[HSE06-D3(BJ)//r²SCAN+rVV10] otherwise H-passivated Si(001)-2×1 surface with rebonded SB steps, reaction B(CH3)3(g) → B(CH3)2* + CH3* (dissociative adsorption) at two neighbouring rebonded atoms at a step's foot (bare Si and bare Si), 4.73 nm² cell (remark: r2SCAN+rVV10 missed its lab check on barriers): activation barrier (from the adsorbed state) = 0.18 eV, transition-state energy (relative to the separated reactants) = -0.51 eV, reverse barrier = 1.91 eV
[HSE06-D3(BJ)//r²SCAN+rVV10] MgF2(110) surface, ligand transfer F* + SiCl2(CH3)2 → Cl* + SiFCl(CH3)2, which hands Cl to a top Mg atom (originally bonded to 5 F), 1.58 nm² cell (remark: r2SCAN+rVV10 missed its lab check on barriers): activation barrier (from the adsorbed state) = 0.92 eV, transition-state energy (relative to the separated reactants) = -0.18 eV, reverse barrier (from the adsorbed products) = 0.81 eV
[r²SCAN+rVV10] Mo(110) (clean surface), reaction Ta(NtBu)(NMe2)3 → Ta(NtBu)(NMe2)2* + NMe2* (Ta(NtBu)(NMe2)3 = (tert-butylimido)tris(dimethylamido)tantalum), 1.12 nm² cell (remark: this method missed its lab check on barriers): activation barrier (from the adsorbed state) = 0.23 eV, transition-state energy (relative to the separated reactants) = -3.88 eV
[HSE06-D3(BJ)//r²SCAN+rVV10] OH-terminated SiO2(101) (α-cristobalite, single silanols, 4.9 OH nm⁻²), etch step (*O)SiF3 + CF2(g) → SiF3-CF2-*O (CF2 inserting into the Si-O back bond; once the site has reacted with 2 HF), 1.63 nm² cell (remark: r2SCAN+rVV10 missed its lab check on barriers): activation barrier (from the adsorbed state) = 0.86 eV, transition-state energy (relative to the separated reactants) = 0.53 eV, reverse barrier = 1.36 eV
[RPBE//r²SCAN+rVV10] hydroxylated m-HfO2(-111), OH_t = 2.3 nm⁻² and OH_br = 2.3 nm⁻² (t = terminal, br = bridging), reaction O-H* + Sn(NMe2)4 → O-Sn(NMe2)3* + HNMe2 (first ligand exchange), 1.31 nm² cell (remark: r2SCAN+rVV10 missed its lab check on barriers): activation barrier (from the adsorbed state) = 0.14 eV, transition-state energy (relative to the separated reactants) = 1.30 eV, reverse barrier (from the adsorbed products) = 0.79 eV, overall barrier (largest rise from any state to a later one, desorption included) = 1.30 eV
[RPBE//r²SCAN+rVV10] clean TiN(100), etch step *NH2 + *NH → *N + NH3(g) (NH3 forming from NH2 and a neighbouring NH; once the site has reacted with 3 HCl), 1.16 nm² cell (remark: not checked against measurements; a higher saddle may lie on the way; its electronic state is in doubt; the initial surface may have a lower form; the saddle covers only a later part of the step): activation barrier (from the start of the path) = 0.25 eV, overall barrier (largest rise from any state to a later one, desorption included) = 0.68 eV
[ωB97M-V//r²SCAN+rVV10] AlN(10-10) clean surface, reaction Al(CH3)3(g) → Al(CH3)2* + CH3* (dissociative adsorption; Al(CH3)2 goes to the N atom and CH3 to the Al atom) at two bonded surface atoms (bare Al and bare N), 1.23 nm² cell (remark: r2SCAN+rVV10 missed its lab check on barriers): activation barrier (from the adsorbed state) = 0.02 eV, transition-state energy (relative to the separated reactants) = -3.04 eV, reverse barrier = 0.13 eV
[RPBE//r²SCAN+rVV10] W(110) with 0.9 Cl per nm² on its terrace, etch step *WO2Cl + *Cl → WO2Cl2(g) (the W is an adatom, and takes Cl from the terrace), 1.13 nm² cell (remark: not checked against measurements; a higher saddle may lie on the way): activation barrier (from an intermediate) = 0.99 eV, reverse barrier (from an intermediate) = 0.14 eV, overall barrier (largest rise from any state to a later one, desorption included) = 3.17 eV
[r²SCAN+rVV10] Si0.5Ge0.5(100)-(2×1), with one Cl on each dimer atom, etch step (*Ge)GeCl3 + Cl(g) → *Ge• + GeCl4(g) (Cl• breaking the last Ge-Ge back bond; once the site has reacted with 2 Cl2), at a site where one Ge atom starts bonded to Cl at 2.17, Cl at 2.17, Cl at 2.18, Ge at 2.57 Å, 1.22 nm² cell (remark: this method missed its lab check on barriers; a lower path may exist; includes the strain of a crowded layer; one random arrangement of the alloy; semilocal DFT tends to lower or remove radicals' barriers): activation barrier (from the adsorbed state) = 0.40 eV, reverse barrier (from the adsorbed products) = 3.68 eV, overall barrier (largest rise from any state to a later one, desorption included) = 0.40 eV
[ωB97M-V//r²SCAN+rVV10] amorphous Al2O3 surface with an OH density of 7.2 nm⁻², reaction C5H7O2* + H* → Hacac at a full inhibitor layer of acetylacetone (enol) (bound by Hacac + OH* → C5H7O2* + H2O; 3.6 per nm²), 1.11 nm² cell (remark: r2SCAN+rVV10 missed its lab check on layers' densities and losses; one patch of a glass that a learned potential made; the slab has a lower form): activation barrier = 1.21 eV, reaction energy (to the adsorbed products) = 0.52 eV, reaction energy (to the separated products) = 1.32 eV, desorption energy of the gaseous product = 0.80 eV
[rev-vdW-DF2 on r²SCAN+rVV10 geometries] amorphous SiN:H network in which H makes up 20% of the atoms (Si44N62H26 cell), reaction Si-N + H2O → Si-OH + H-N of one molecule with one Si-N bond, mean over 3 typical bonds (remark: barely checked against measurements; the glass is a bond-switching model; probably about 0.2 eV too low, to judge by coupled cluster on molecules; many such bonds gave no path; at some sites the attacked bond doesn't fully break): activation barrier (from the molecule's lowest state beside the bond) = 1.91 eV
[RPBE//r²SCAN+rVV10] chlorine-terminated Ge(001)-2×1 surface, reaction SiH4(g) + Cl* → H* + SiH3Cl(g) (exchange with a surface group; the two bonds swap partners) at a surface Sn atom next to Ge, 2.56 nm² cell (remark: not checked against measurements): activation barrier (from the adsorbed state) = 1.24 eV, transition-state energy (relative to the separated reactants) = 1.58 eV, reverse barrier (from the adsorbed products) = 0.89 eV, overall barrier (largest rise from any state to a later one, desorption included) = 1.58 eV
[RPBE//r²SCAN+rVV10] otherwise H-terminated Ge(001)-(2×1), reaction NH3(g) → NH2* + H* (dissociative adsorption) at the two atoms of one dimer (bare Ge and bare Ge), 2.56 nm² cell (remark: r2SCAN+rVV10 missed its lab check on barriers): activation barrier (from the adsorbed state) = 1.32 eV, transition-state energy (relative to the separated reactants) = 0.67 eV, reverse barrier = 1.15 eV
[r²SCAN+rVV10] (0001) surface of wurtzite CoO bearing 5.7 bridging OH groups per square nanometre, representing cobalt native oxide, reaction MoCl5 → MoCl5* (between the inhibitors) at a full inhibitor layer of aniline (bound by aniline + OH* → C6H6N* + H2O; 3.6 per nm²), 1.40 nm² cell (remark: not checked against measurements; its electronic state is in doubt; the adsorbed precursor is ionized, so this holds only at about one per cell; the top may be a constrained point on the way into the layer): activation barrier (from the adsorbed state) = 0.51 eV
[r²SCAN+rVV10] amorphous TiO2 with 4.1 OH per nm², reaction O-H* + MoCl5 → O-MoCl4* + HCl, 1.46 nm² cell (remark: this method missed its lab check on barriers; includes a surface proton's move; one patch of a glass that a learned potential made): activation barrier (from the adsorbed state) = 0.53 eV
[HSE06-D3(BJ)//r²SCAN+rVV10] hydroxylated m-ZrO2(-111) surface (4.5 bridging OH/nm²), reaction MoCl5 → MoCl4* + Cl* at a full inhibitor layer of acetylacetone (enol) (bound by Hacac + OH* → C5H7O2* + H2O; 3.0 per nm²), 1.33 nm² cell (remark: not checked against measurements; an unconfirmed saddle; the adsorbed precursor is ionized, so this holds only at about one per cell): activation barrier (from the adsorbed state) = 0.49 eV
[HSE06-D3(BJ)//r²SCAN+rVV10 with a ωB97M-V cluster correction] β-Si3N4(0001) slab capped with 6.0 NH2/nm² and 6.0 NH/nm², etch step (*N)2(*NH)SiH + HF(g) + H2O(g) → (*N)2SiHF···*NH2 + H2O(g) (HF adding across the Si-N back bond (to *NH), with H2O as the proton's relay), 1.50 nm² cell (remark: r2SCAN+rVV10 missed its lab check on barriers): activation barrier (from the adsorbed state) = 1.01 eV, transition-state energy (relative to the separated reactants) = -0.05 eV, reverse barrier (from the adsorbed products) = 0.56 eV, overall barrier (largest rise from any state to a later one, desorption included) = 1.05 eV